| compound | symmetry | case | functional | remark | density of states within about 0.2 eV of the Fermi level [states/eV per atom] |
|---|---|---|---|---|---|
| Cr₄Mo(100) | I4/m | 16.1 Å thick layer | r2SCAN+rVV10 | - | 0.785 |
| CuCeOTe(100) | P4/nmm | 6.0 Å thick layer | PBEsol | doubtful | 1.851 |